Computed values

r²SCAN gives Sc substituting for Ga (ScGa) in CuAu-type In₀.₅Ga₀.₅As (In and Ga in alternate (001) planes (the real alloy is mostly random), charge 0) (remark: such values missed their lab check; one k-point can split like atoms by about 0.3 eV) an initial-state As 3d core-level shift (CLS) in binding energy vs. pristine bulk, mean over 4 atoms 2.6 Å from the defect centre of -0.35 eV.

r²SCAN gives As on Ga's site next to Zn on Ga's site in zinc-blende GaAs (F-43m) (charge +1) (remark: such values missed their lab check; one k-point can split like atoms by about 0.3 eV) an initial-state chemical shift of the arsenic 3d binding energy for one atom 1.4 Å from the centre of the defect, referenced to the perfect lattice of 0.75 eV, an initial-state chemical shift of the arsenic 3d binding energy for one atom 2.0 Å from the centre of the defect, referenced to the perfect lattice of 2.39 eV, an As 3d BE(defective) − BE(pristine), initial state only, 2-atom mean for the lower-valued of 2 kinds of site at 3.2 Å from the defect centre of -0.13 eV, an As 3d BE(defective) − BE(pristine), initial state only, 2-atom mean for the higher-valued of 2 kinds of site at 3.2 Å from the defect centre of 1.00 eV, an initial-state chemical shift of the arsenic 3d binding energy for one atom 4.2 Å from the centre of the defect, referenced to the perfect lattice of -0.13 eV and an initial-state chemical shift of the arsenic 3d binding energy for one atom 4.3 Å from the centre of the defect, referenced to the perfect lattice of 1.01 eV.